With WC, we obtain for Sr2LuIn (Fm-3m) a theoretical band gap of 0.00 eV.
Calculations on Ca3PbS (Pm-3m) (pressure: 1 GPa) with rSCAN (remark: doubtful: differences from other cells or methods may come from unequal k-meshes, smearings or other settings) yield a shear modulus (Hill average) of 31.85 GPa, a Young's modulus (Hill average) of 76.94 GPa, an elastic constant C11 of 112.4 GPa, an elastic constant C12 of 9.62 GPa, an elastic constant C44 of 22.89 GPa and a Poisson's ratio (Hill average) of 0.208.